DFT results

formula; space group; system; functional; result
La-Ni-Ag-Zn compound La₂NiAgZn; P2₁/m; (010) surface, 4.5 Å thick film; HSE06 hybrid DFT; WF 2.83 eV
Pd-Au-Cu-Sn compound PdAu₃Cu₂Sn₈; Pm; -; r2SCAN+D3(BJ)-ATM; mean density of states in a window of roughly ±0.4 eV centred on E_F 0.358 states/eV per atom